Calculated properties

compound; symmetry; case; functional; remark; result
reaction of SiH(NH2)2-NHSiH3 (H-rich nitride or polysilazane model cluster) with liquid water to break the Si–N bond with the aid of H3PO4; -; 1 M etchant, 3 more waters treated explicitly, associative channel; ωB97M-V/SMD//B3LYP-D4; "this method missed its lab check; probably overstates the barrier, as another protonated group would leave first; ωB97M-V's Si-N barriers are far below those from measured etch rates"; "Gibbs energy barrier at 25 °C (largest rise from the reactants or any minimum reached first, even off the path) 68.8 kJ/mol; log10 of the Eyring rate per bond in s⁻¹ (25 °C, 1 mol/L of etchant) 0.7"
a-HfO2 with 6.7 F/nm²; -; reaction Hf* + 4 F* + 2 HI(g) → Hf vacancy + HfF2I2(g) + 2 HF(g) at a top Hf atom (originally bonded to 5 F and 1 O), in-plane supercell area: 1.19 nm2; r²SCAN+rVV10; "this method missed its lab check on which materials etch; one patch of a glass that a learned potential made; the surface is metastable, as it has a lower form"; overall reaction energy per atom removed 4.95 eV
reaction Si(OH)3(N(CH3)2) + H2O = CH3(NHCH3) + Si(OH)4 (aqueous, as written); -; pure water as a continuum only, non-dissociated solutes at 1 mol/L; LC-ωPBE-D3(BJ)/SMD//B3LYP-D4; checked against only a few measurements; Gibbs energy of reaction at 25 °C -58.7 kJ/mol
amorphous ZrO2 capacitor with TiN(001) electrodes; -; "N atom (bonded to 5 Ti at 2.06 to 2.14 Å; in the electrode's outer plane) in a stack"; r²SCAN ΔSCF; "atoms' shifts narrowly missed their lab check; one small model of the interface; the stack has a lower, rebuilt form"; "core-level N 1s binding energy (from the Fermi level, calibrated to one measured line) 396.64 eV; core-level N 1s binding-energy shift (relative to the mean line inside the electrode) -0.52 eV"
Y- and F-doped o-HfO2 (Pca2₁), Y on 12.5% of cation sites and F on 6.25% of anion sites; -; zero external stress, one Hf28Y4O60F4 SQS supercell, one domain, index 1 for the long axis and 3 for the polar axis, pointing along P relative to fluorite; r²SCAN+rVV10; not checked against measurements; "piezoelectric constant d33 -2.0 pm/V; piezoelectric constant d31 -1.5 pm/V; piezoelectric constant d32 -1.8 pm/V; piezoelectric constant d15 -1.5 pm/V; piezoelectric constant d24 6.9 pm/V; piezoelectric constant d33,f of a clamped film (along c) -3.05 pm/V"
gas-phase dissociation SiCpH → SiH + Cp; -; -; PBE0-D3(BJ)//ωB97X-D3(BJ); not checked against measurements; bond dissociation energy at 0 K 3.12 eV
Ni2In3; P-3m1; -; r2SCAN; not checked against measurements; "Fermi surface area summed over both spins 20.9 Å⁻²; mean Fermi velocity 7.99 ×10⁵ m/s; density of states at the Fermi level 0.315 states/(eV atom)"
p(2×2)-O/Ir(111) (0.25 ML, fcc hollow); -; "Cl atom (in CH3Cl2Si; bonded to Si, and to Ir of the surface) of reacted SiMeCl3 (split into CH3Cl2Si (on Ir and O) and Cl (on Ir)), surface coverage 0.98 nm⁻²"; RPBE ΔSCF on r²SCAN+rVV10 geometries; "its lab check passed, but had no case like this; other products may be lower"; core-level Cl 2p3/2 binding energy (from the Fermi level, calibrated to one measured line) 199.18 eV
gas-phase ligand exchange between Ir(CH2CHCH2)(CO)3 and SiH2Cl2 to form IrCl(CO)3 and SiH2ClCH2CHCH2; -; -; PBE0-D3(BJ)//ωB97X-D3(BJ); not checked against measurements; reaction enthalpy at 298 K 32.3 kJ/mol
4H-SiC slab with SiO2-covered polar surfaces; -; "Si atom (bonded to 1 H at 1.49 Å and 3 C at 1.85 to 1.88 Å; bonded to the added H; 0.9 Å into the 4H-SiC from the interface at the Si face (0001) of 4H-SiC) at interstitial H (charge -1; 0.6 Å into the amorphous SiO2 from the interface at the Si face (0001) of 4H-SiC) in a stack"; HSE06 ΔSCF; "atoms' shifts narrowly missed their lab check; one small model of the interface; the frozen core made Si's shifts 12% too large in test molecules"; core-level Si 2p binding-energy shift (relative to the same atom without the defect) -0.74 eV
NH3(a) → NH2(a) + H(a) on the Ru(0001) surface with a preadsorbed oxygen density of 7.9 atoms/nm²; -; periodic surface cell of 1.02 square nanometres; optB88-vdW//rev-vdW-DF2; not checked against measurements; reaction energy (each species adsorbed separately) 0.87 eV
4H-silicon carbide; P6_3mc; Vac_{C}–N_{C} center, 4H polytype, charge 0, spin 1/2, on the hexagonal site of C and the quasi-cubic site of C, about Cs symmetry, nucleus: C with 4 Si at 1.87 to 2.01 Å, 3.43 Å from the atom with the most spin, mean of 2 alike; PBEsol on HSE06 geometries; -; "isotropic ¹³C hyperfine coupling a 31.8 MHz; axial ¹³C hyperfine coupling b (A∥ = a + 2b) 4.38 MHz; net spin on the atom (in its Voronoi cell) 0.046 electrons"